Calculated properties

According to r²SCAN, the scheelite-type ZrGeO4 (101) surface (terminated by O over Ge, O and O) has an outer atoms move out from slab middle (O) of 0.04 Å. According to r²SCAN, the W2CoB2 (001) surface [Immm] (terminated by a half-occupied layer of CoB2 over W) has an outer atoms move out from slab middle (B) of -0.25 Å and an outer atoms move out from slab middle (Co) of -0.04 Å. At the r²SCAN+rVV10 level, the Y2MgSe4 (111) surface [Fd-3m] (terminated by a half-occupied layer of Y over Mg) shows an outer atoms move out from slab middle (Y) of -0.39 Å. According to r²SCAN, the KMgP (001) surface [P4/nmm] (terminated by K over P) has an outer atoms move out from slab middle (K) of -0.01 Å. According to r²SCAN+U, the GdTi2O5 (101) surface [Pbam] (terminated by Ti over GdO2, pattern: 1 of 2 that end so) has an outer atoms move out from slab middle (Ti) of -0.31 Å. According to r²SCAN, the Nb21S8 (100) surface [I4/m] (terminated by Nb over S) has an outer atoms move out from slab middle (Nb) of -0.21 Å. At the r²SCAN+U level, the Y3Ti4O12 (100) surface [Pnma] (terminated by 2 O over Y and O) shows an outer atoms move out from slab middle (O) of -0.19 Å. At the r²SCAN level, the Zr(SeO3)2 (010) surface [P21/c] (terminated by O over O) shows an outer atoms move out from slab middle (O) of -1.16 Å.